First-principles data

At the rev-vdW-DF2 level, SiHCl3 adsorbed on Si-terminated TaSi2(10-12) precovered with 7.9 Si per nm² (1.53 nm² cell) shows a net atoms-in-molecules (AIM) charge of the adsorbate of -0.06 e, an adsorbate-induced work function change of 0.11 eV and a highest harmonic wavenumber of the adsorbate of 2206 cm^-1. At the r2SCAN-D4//rev-vdW-DF2 level, solid Y(thd)3(C7H10N2) (C7H10N2 has SMILES CN(C)c1ccncc1) (molecular crystal, space group P21, Z = 2 per primitive cell, hypothetical packing taken from the Tb analogue) (remark: the same calculation in rev-vdW-DF2 missed its lab check on differences between like compounds) shows a static sublimation energy without vibrational contributions of 187.2 kJ mol⁻¹, a sublimation enthalpy at 298 K, estimated as the static lattice energy magnitude minus 2RT of 182.3 kJ mol⁻¹ and a static sublimation energy (D4 dispersion term only) of 141.6 kJ mol⁻¹. At the DD-PBE0 on r2SCAN geometries level, an Li atom dissolved interstitially in amorphous GeS2 (electron chemical potential at midgap) (remark: not checked against measurements; a learned potential made the glass; the cell was lower at charge 0, which isn't counted; the guest binds to a flaw of the glass in some cells) shows a thermodynamically stable charge state of 1 e. At the PBEsol + defect scattering theory level, P on Al's site near Al on Ru's site in ruthenium aluminide in No. 221 (remark: not checked against measurements) shows a specific residual resistivity (dilute limit) of 9.41 μΩ cm per at.%. At the r2SCAN+rVV10 level, layered hexagonal (held flat) ZnO with Ca on 25% of the cation sites (clamped to the wurtzite phase's (0001) plane at +3% biaxial strain, one quasi-random Zn36Ca12O48 cell) shows a volume/cation of 24.28 Å^3, a c/a of 1.340 and a σin-plane, mean (+ tensile, − compressive) of -4.4 GPa. At the LC-ωPBE-D3(BJ)/SMD//B3LYP-D4 level, the aqueous oxidation of the SiF2-Si back bond at an edge site of an H-capped Si10 cluster modelling silicon (100), by H2O2 with NH3 (3 further explicit H2O molecules, [etchant] 1 M, preassociated, alternative path, multistep oxidation pathway) (remark: this method missed its lab check) shows an activation free energy at 25 °C (largest rise from the reactants or any earlier minimum) of 39.1 kJ mol⁻¹. At the GGA-PBEsol level, the band of the symmetric N-H stretch of weakly hydrogen-bonded NH2 bonded to Si (mixed with the symmetric N-H stretch of weakly hydrogen-bonded NH2 bonded to Hf and Si; one mode per cell) at the reacting site after the step N-H* + HfCl4 → N-HfCl3* + HCl on amorphous Si3N4 with 4.3 NH2 and 4.3 NH per nm² (1.2 nm² cell) (remark: not checked against measurements; one small patch, and a learned potential made the glass; the product may have lower forms) shows an infrared intensity per cell for polarization perpendicular to the surface of 7.1 km/mol. According to r2SCAN+rVV10, the reaction Si-O + H2S → Si-SH + H-O of one molecule with one Si-O bond in Si42C10O64 model of amorphous silicon oxycarbide containing 9 at.% carbon and no hydrogen (one bond selected for low TS and product energies, r = 1.67 Å, CN(attacked Si) = 4 O, CN(leaving O) = 2 Si, angle at the leaving atom 133°) (remark: the glass is a bond-switching model) has a zero-point energy correction to the pre-reaction complex energy (relative to the free gas and the empty glass) of 0.04 eV, a ZPE(TS) − ZPE(free gas) − ZPE(empty glass) of 0.00 eV and a reaction-energy zero-point correction ΔZPE (free gas and pristine glass as reference) of 0.14 eV. At the TASK on r2SCAN geometries level, 1.3×10²¹ cm⁻³ Be-doped SiC (polytype 4H, P63mc, C-site dopant fraction 2.78%) (neutral dopant in a periodic supercell, quasi-cubic site with 4 Si neighbors, undoped r2SCAN lattice parameters, 3m site symmetry, without SOC) (remark: not checked against measurements; another form is close in energy, and other methods may prefer it; the valence band edge is ill-defined) shows a computed mean energy of the minority-spin Be p level in the gap relative to the VBM of 1.05 eV, a computed onset of the minority-spin Be p-derived gap state above the VBM of 0.82 eV, a computed upper edge of the minority-spin Be p in-gap level relative to the VBM of 1.36 eV, a minority-spin in-gap Be p level occupation of 64 % and a localisation on Be of the minority-spin Be p defect level in the gap of 26 %. According to r²SCAN, GaAlAs2:S (P-4m2, 6.25% of As sites, [S] = 1.4×10²¹ cm⁻³) (ordered alloy, periodically repeated neutral dopants, lattice constants fixed at the undoped r2SCAN values) (remark: not checked against measurements) has a Δ_SOC(EF − EC) for the undoped host with rigid bands at the same electron concentration n of -0.001 eV. At the PBE0-D3(BJ)/SMD//B3LYP-D4 level, the wet-etch step in which HF in water breaks the Hf-O bond of the HfO2 cluster model Hf(OH)3-OHf(OH)3 (4 additional explicit water molecules, 1 M etchant, pathway in which the metal first binds the incoming group) (remark: this method missed its lab check; includes the metal's uptake of water; the metal may hold too few waters; forms with a further bridge, which can be much lower, were left out) shows a ΔG(separated reactants → product complex) at 25 °C of -110.2 kJ mol⁻¹. At the RPBE on r2SCAN geometries level, a substitutional Al impurity at the Si site in ruthenium monosilicide in No. 221 (chemical potentials bounded by the elemental phases or spontaneous vacancy formation, competing compounds not considered) (remark: not checked against measurements) shows a dissolution energy of Al from bulk Al (Ru-rich) of -1.10 eV and a dissolution energy of Al from bulk Al (Si-rich) of -0.63 eV. According to LC-ωPBE-D3(BJ)/SMD//B3LYP-D4 with no outer waters, the aqueous conversion of [Ce(CHO2)(H2O)7]²⁺ (dodecahedral, doublet, ligand bound by 1 carboxyl O) to [Ce(CHO2)(H2O)7]²⁺ (capped square antiprismatic, doublet, ligand bound by 2 carboxyl O) (ligand, in any protonation state: formate) (remark: not checked against measurements) has a ΔG⦵ at 25 °C of 4.3 kJ mol⁻¹. According to r2SCAN+rVV10, a Ta atom (in C6H20N4Ta; bonded to 4 N, and to O of the surface) of the adsorbed product of the step O-Ta(NMe2)4* + NH3 → O-Ta(NH2)(NMe2)3* + HNMe2 (earlier: Ta(NMe2)5 binds at O-H and loses NMe2 as HNMe2) on α-cristobalite SiO2(101) with 4.9 single silanols per nm² (coverage 0.61 per nm²) (remark: the product may have lower forms) has a minimum bond distance r_min(Ta–N) of 1.98 Å, a longest Ta–N bond of 2.03 Å, a Ta–O bond length to the surface of 1.98 Å and a vertical offset Δz from the highest non-H atom of the pre-adsorption surface of 2.0 Å. According to HSE, N on O's site next to Sc on Hf's site in HfZrO4 in Pc (an ordered alloy, in its lowest form at each charge) (remark: the supercell may bias an open shell's anisotropy; not checked against measurements) has a hydrostatic strain-induced shift in formation energy for charge state q = +1 at ΔV/V = -1.5%, with EF at the valence band maximum of 89 meV, a hydrostatic strain-induced shift in formation energy for charge state q = +1 at ΔV/V = +1.5%, with EF at the valence band maximum of -95 meV, a strain-induced shift in formation energy under -2% in-plane biaxial strain on (001), q = +1, EF = E_VBM of 44 meV, a strain-induced shift in formation energy for charge state q = +1 with EF at the valence band maximum, uniaxial stress along [100], ε = -1% of -23 meV and a strain-induced shift in formation energy for charge state q = +1 with EF at the valence band maximum, uniaxial stress along [100], ε = +1% of 21 meV. At the LAK on r2SCAN geometries level, an In atom (with a share of the trapped electrons; neighbours O at 2.05, 2.19 and 2.27 Å; nearest metal In at 2.91 Å; 1.8 Å from the defect) at an O vacancy with one H 2.5 Å away (charge -1; as H on metal; the missing O was bonded to 2 In, 1 Ga and 1 Zn; the metals nearest to the vacant site are In at 1.8 Å, In at 1.9 Å, Ga at 2.3 Å, Zn at 2.5 Å and Zn at 3.7 Å) in amorphous oxide with a metal composition of In:Ga:Zn = 1:3:2 (remark: such values missed their lab check, which had only other elements; a learned potential made the glass; metals trap two of the electrons, and in HSE06 such forms are almost never as stable as charge +1) shows a ¹¹⁵In quadrupolar coupling constant C_Q of -376 MHz and a quadrupole asymmetry parameter η of 0.65.